| Crystal | Case | Method | Remark | Result |
|---|---|---|---|---|
| OH-terminated amorphous SiO$_2$ (4.1 OH nm⁻²) | band of the Si-O stretch of OH bonded to Si (mixed with the bend of OH bonded to Si; motion of the slab's own bonds; the higher in wavenumber of 2 such; one mode per cell) at the reacting site before the step O-H* + Hf(NEtMe)4 → O-Hf(NEtMe)3* + HNEtMe, 1.5 nm² cell | DFT-PBEsol | not checked against measurements; one small patch, and a learned potential made the glass; rough, from few k-points | infrared intensity (per cell, summed over both in-plane directions) 41 km/mol |
| otherwise pristine 2×1-reconstructed silicon (001) surface | band of the twist of SiH2 bonded to two Ge (one mode per cell) at the reacting site before the step SiH2* → SiH* + H* (bridging neighbouring atoms of two dimers in one row (Ge and Ge)), 2.4 nm² cell | rev-vdW-DF2 | not checked against measurements | infrared intensity (per cell, field normal to the surface) 0.0 km/mol |
| amorphous Si$_3$N$_4$ with surface NH$_2$ (4.3 nm⁻²) and NH (4.3 nm⁻²) | band of the antisymmetric Si-C stretch of CH3 bonded to Si (mixed with the rock of CH3 bonded to Si; the lower in wavenumber of 2 such; 2 modes per cell) at the reacting site after the step N-H* + SiMe3(NMe2) → N-SiMe3* + HNMe2, 1.2 nm² cell | DFT-PBEsol | not checked against measurements; one small patch, and a learned potential made the glass; the product may have lower forms; rough, from few k-points | infrared intensity (per cell, summed over both in-plane directions) 250 km/mol |